Simulation summary

a freestanding (100)-oriented tetragonal HfO2 (P42/nmc) thin film with a thickness of 8 cation layers (hkl in the 3.6 × 3.6 × 5.2 Å cell setting, NH-for-O substitution at 1 per 37 Å² on each face) was studied in r2SCAN+rVV10 (remark: not checked against measurements; the film left that phase as it relaxed, and what it became depends on the search), where its mean cation Bader charge in cation layer 1 (counted from the surface, mean of both faces) equals 2.58 e, its mean cation Bader charge in cation layer 2 (counted from the surface, mean of both faces) equals 2.61 e, its mean cation Bader charge in cation layer 3 (counted from the surface, mean of both faces) equals 2.64 e and its mean cation Bader charge in cation layer 4 (counted from the surface, mean of both faces) equals 2.65 e.
a freestanding (100)-oriented nonpolar Pbcn Hf0.5Zr0.5O2 thin film with a thickness of 6 cation layers (indices based on a 4.9 × 5.7 × 5.2 Å unit cell, layered Hf/Zr ordering, 2 adsorbed H2O per face, 30 Å² surface cell) was studied in r2SCAN+rVV10 (remark: not checked against measurements), where its mean cation Bader charge in cation layer 1 (counted from the surface, mean of both faces) equals 2.69 e, its mean cation Bader charge in cation layer 2 (counted from the surface, mean of both faces) equals 2.68 e and its mean cation Bader charge in cation layer 3 (counted from the surface, mean of both faces) equals 2.68 e.
a freestanding (100)-oriented tetragonal ZrO2 (P42/nmc) thin film with a thickness of 8 cation layers (indexed using lattice constants 3.6 × 3.6 × 5.2 Å, double-sided O adsorption as peroxo species, +3 O per face per lateral cell of 37 Å²) was studied in r2SCAN+rVV10 (remark: not checked against measurements; it may have no barrier to the lower form; only metastable), where its mean cation Bader charge in cation layer 1 (counted from the surface, mean of both faces) equals 2.63 e, its mean cation Bader charge in cation layer 2 (counted from the surface, mean of both faces) equals 2.67 e, its mean cation Bader charge in cation layer 3 (counted from the surface, mean of both faces) equals 2.69 e and its mean cation Bader charge in cation layer 4 (counted from the surface, mean of both faces) equals 2.69 e.